formula; space group; system; functional; calculated energy band gap [eV]
CeSeF; P63/mmc; on the lattice of CeSF; PBEsol; 0.0